Calculated properties

A neutral B vacancy in BaB4O7 (Pnma) (site 8d at 0.16 0.0 0.72, B-rich) was studied in r2SCAN, where its unrelaxed formation energy equals 11.60 eV and its change of net moment equals 1 μB.
Within r2SCAN, a neutral Ca vacancy in CaCN2 (R-3m) (Ca-rich) is found to have a unrelaxed formation energy of 9.36 eV.
Within r2SCAN, a v_Ti⁰ center in CN4Ti5 (R-3m, #166) (3a position, fractional coordinates 0, 0, 0, titanium-rich environment) is found to have a unrelaxed formation energy of 3.96 eV and a change of net moment of 0.0 μB.
A v_Sc⁰ center in L21 Ni2ScSn (Sc-rich limit) was studied in r2SCAN, where its unrelaxed formation energy equals 3.22 eV and its change of net moment equals 0.0 μB.
A v_Pt⁰ center in MnP-type platinum monogermanide (Pnma, #62) (Pt-rich limit) was studied in r2SCAN, where its unrelaxed formation energy equals 1.61 eV and its change of net moment equals 0.0 μB.
A neutral Pa vacancy in PaCl4 (I41/amd) (Pa-rich) was studied in r2SCAN+rVV10, where its unrelaxed formation energy equals 10.10 eV and its change of net moment equals 3 μB.
Within r2SCAN+U, a neutral Te vacancy in Fe2O2(TeO3) (P21/c) (Te-rich) is found to have a unrelaxed formation energy of 9.22 eV and a change of net moment of 0.0 μB.
A neutral Pt vacancy in Li2PtH2 (Immm) (Pt-rich) was studied in r2SCAN, where its unrelaxed formation energy equals 2.37 eV and its change of net moment equals 0.0 μB.
A v_O⁰ center in CdO4Zn3 (P3m1, #156) (1b position, (x, y, z) = (1/3, 2/3, 0.91), O-rich chemical potential) was studied in r2SCAN, where its unrelaxed formation energy equals 2.69 eV and its change of net moment equals 0.0 μB.
Within r2SCAN, a v_F⁰ center in F6Li2Nb (P-31m, #162) (F-rich limit) is found to have a unrelaxed formation energy of 6.39 eV and a change of net moment of 1 μB.
Within r2SCAN, a v_O⁰ center in rhombohedral perovskite CuLaO3 (O-rich limit) is found to have a unrelaxed formation energy of 2.29 eV and a change of net moment of 0.0 μB.
A v_Ir⁰ center in IrSnZr (P-62c, #190) (2b position, fractional coordinates (0, 0, 0.25), iridium-rich conditions) was studied in r2SCAN, where its unrelaxed formation energy equals 2.64 eV and its change of net moment equals 0.0 μB.
Within r2SCAN, a v_Al⁰ center in Al9Co3Nd2 (Cmcm, #63) (Al-rich environment, lattice site 16h, frac. coords 0.17 0.17 0.57) is found to have a unrelaxed formation energy of 2.85 eV.
A v_Ti⁰ center in GeRu4Ti3 (Pmmm, #47) (site 2r at 0 0.5 0.25, Ti-rich) was studied in r2SCAN, where its unrelaxed formation energy equals 4.22 eV and its change of net moment equals 0.0 μB.
Within r2SCAN, a v_O⁰ center in B3O9RbZn4 (P2/c, #13) (4g (0.26, 0.11, 0.44), oxygen-rich growth) is found to have a unrelaxed formation energy of 5.83 eV and a change of net moment of 0.0 μB.
Within r2SCAN, a neutral P vacancy in SrZnPF (P4/nmm) (P-rich) is found to have a unrelaxed formation energy of 3.02 eV and a change of net moment of 0.9 μB.